Crystal, Symmetry, Case, Theory, Remark, Result
"amorphous B0.648N0.352:H (12 at.% H, 2.640 g/cc)", -, -, r²SCAN+rVV10, a learned potential made the glass, Young's modulus 394.627 GPa; mean coordination 4.128; mean bond length 1.609 Å; formation energy -0.481 eV/atom; pressure 9.005 GPa
Ba2GeO4, P21/c, "K on Ba's site, site 4e at 0.32 0.66 0.58, in the growth that favours it most", r²SCAN with HSE06 band edges, -, formation energy with Fermi level in mid gap -0.51 eV
tetragonal Cu2MgSiTe4, I-42m, "neutral Si vacancy (V_Si), under silicon-rich conditions", r²SCAN+rVV10, "ends as Cu on Si's site, 4.2 Å from a vacancy of Cu", change of net moment 0.0 μB
triclinic C12H32Au2Cl8N2O6, P-1, 197Au Mössbauer spectrum, r²SCAN+rVV10, -, quadrupole splitting (Au) 0.11 mm/s; field gradient Vzz (Au) 1.01 ×10²¹ V/m²; field gradient's asymmetry (Au) 0.55
Cd5Se4S, P3m1, "Se vacancy, site 1b at 1/3 2/3 0.82", HSE06, further charges may be stable, transition level above valence band (+2/0) 0.87 eV; transition level below conduction band (+2/0) 0.70 eV
monoclinic ordered Mg0.5Cd0.5O, Cm, Cd self-interstitial (Cd_i), r²SCAN with HSE06 band edges, further charges may be stable, transition level above valence band (+2/+1) 2.17 eV; transition level below conduction band (+2/+1) 0.25 eV; transition level above valence band (+1/0) 2.36 eV; transition level below conduction band (+1/0) 0.06 eV
tetragonal ordered Sr0.5Ca0.5O, I41/amd, Co-on-Ca substitution (Co_Ca), r²SCAN with HSE06 band edges, -, transition level below conduction band (-1/-2) 0.09 eV
trigonal V-W compound V2W, P-3m1, -, r²SCAN + SOC, -, magnetic anisotropy constant -1.83 MJ/m³; magnetic anisotropy energy -0.24 meV per magnetic atom
tetragonal Tl2PdF5 (thallium palladium fluoride), P4/mmm, -, r²SCAN shifted to the HSE06 gap, -, Abbe number 4.6
triclinic NaCuCoF5 (sodium copper cobalt fluoride), P-1, -, r²SCAN+U, -, magnetisation 0.24 T
orthorhombic SrLaAuO3 (strontium lanthanum gold oxide), Cmcm, 197Au Mössbauer spectrum, r2SCAN, -, quadrupole splitting (Au) -5.97 mm/s; field gradient Vzz (Au) -56.1 ×10²¹ V/m²; field gradient's asymmetry (Au) 0.11
hexagonal La-Ni-Ir-Zn compound La3NiIr2Zn3, P-62m, 193Ir Mössbauer spectrum, r2SCAN, -, quadrupole splitting (Ir) 2.80 mm/s; field gradient Vzz (Ir) 18.2 ×10²¹ V/m²; field gradient's asymmetry (Ir) 0.00
triclinic Ti2O(PO4)2, P-1, "O vacancy (V_O), site multiplicity 2, Wyckoff letter i, coordinates 0.13, 0.78, 0.98", HSE06, -, transition level above valence band (+2/+1) 2.86 eV; transition level below conduction band (+2/+1) 1.94 eV; transition level above valence band (+1/0) 3.12 eV; transition level below conduction band (+1/0) 1.67 eV
B-Ta2O5, C2/c, Ge on Ta's site, DD-RSH-CAM, further charges may be stable, transition level above valence band (+1/0) 1.69 eV; transition level below conduction band (+1/0) 4.02 eV; transition level above valence band (0/-1) 2.06 eV; transition level below conduction band (0/-1) 3.64 eV
orthorhombic C15H9N, Fdd2, -, r²SCAN+rVV10 shifted to the HSE06 gap, -, efficiency of an ideal solar cell 0.5 μm thick by direct absorption 1.2 %
Ca5Ge2Sb, I4/mcm, -, r2SCAN, -, formation energy -0.91 eV/atom